DFT results

Calculations on interstitial Mg in hexagonal RbMgF3 (P63/mmc) with r²SCAN with HSE06 band edges (remark: further charges may be stable) yield a ZPL position for hole capture by a center of charge +1 of 6.80 eV, a dFC (hole capture, initial charge state +1) of 1.55 eV, a mean phonon energy Eph for capture of a hole by the +1 charge state of 46 meV, a lower limit of the Huang-Rhys parameter for hole capture at q = +1 of 33.5, a classical barrier for nonradiative hole capture in charge state +1 of 4.43 eV and an Eem (radiative h⁺ capture, initial charge +1) of 5.25 eV.